Na2CsNbO4 (#121), -1% equibiaxial strain in (001); DFT (PBEsol) (remark: without LO-TO splitting); highest-frequency Γ mode without LO–TO splitting 803 1/cm
Ti8PbGe3 (Imm2), at 7.5 GPa; PET-MAD-S 1.6 (machine-learned potential) (remark: without LO-TO splitting); highest-frequency Γ mode without LO–TO splitting 329 1/cm
WC-type TaC, +3.38% [11-20]/[1-100] shear strain; PET-OMat-S (machine-learned potential) (remark: without LO-TO splitting); highest-frequency Γ mode without LO–TO splitting 495 1/cm
CuAl2-type In2Cu; MACE-MPA-0 (machine-learned potential) (remark: without LO-TO splitting); highest-frequency Γ mode without LO–TO splitting 152 1/cm